Computed values

MoHfC2 (R3m, rhombohedral) / r²SCAN with spin-orbit coupling / Δk of the Weyl points nearest EF (r²SCAN): 0.00 Å⁻¹